According to r²SCAN+D4, Pt2AgAu3 (Cmcm) has an E_form of 0.06 eV per atom.
At the DFT-r2SCAN level, Ac3Os4Ge13 (I-4m2) shows a theoretical density of 9.71 g/cm^3, an energy relative to competing phases of 162 meV/atom, an E_coh of 4.91 eV per atom and a DOS at the Fermi level of 0.27 per eV per atom.
According to DFT-r2SCAN, Cu4Ga3IrTe8 (P-4) has a net spin moment of 0.00 μB per atom.
At the the study of a defect (r²SCAN+rVV10, along one configuration coordinate) level, Be on the Al site in Al3SbI6 (P21) shows a room-temperature linewidth of the acceptor emission band of 0.49 eV and a total Huang-Rhys (HR) factor of the defect centre of 36.9.
According to r²SCAN+rVV10, InGaS3 (Pnnm) has an E_form of -0.80 eV per atom.
According to DFT-r2SCAN, the (041) surface of CuAl3PN5 (C2221) (remark: may be polar) has a surface energy γ of 2.48 J m⁻².
According to DFT-r2SCAN, a neutral O vacancy in BiCu3Al4O12 (Im-3) (O-rich) has a defect formation energy of 2.64 eV.
At the a learned potential, on a structure that the potential relaxed and DFT didn't level, BaMo2O5 (P2/m) shows a volume after relaxation with a machine-learning interatomic potential instead of DFT of 12.08 Å^3/atom, an E_f (MLIP energy and geometry, not DFT-relaxed) of -2.417 eV per atom and a MLIP energy above competing phases (MLIP-relaxed structure, no DFT relaxation) of 0.0 meV/atom.
According to r²SCAN+rVV10, BaSe (Pm-3m) has a calculated smallest valence-to-conduction band separation at the same k-point of 1.76 eV. Experiment gives BaSe (phase not stated) a smallest direct gap of 3.66 eV (2 K, at X).
According to DFT-r2SCAN, the (10-11) surface of Hf12N13 (R-3) has a vacuum work function of 2.82 eV.
At the DFT-r2SCAN level, the (041) surface of TiReN3 (Cmcm) shows a surface energy γ of 1.49 J m⁻².
At the DFT-r2SCAN level, BaSr2Nb6F20 (P21/m) shows a net spin moment of 0.00 μB per atom.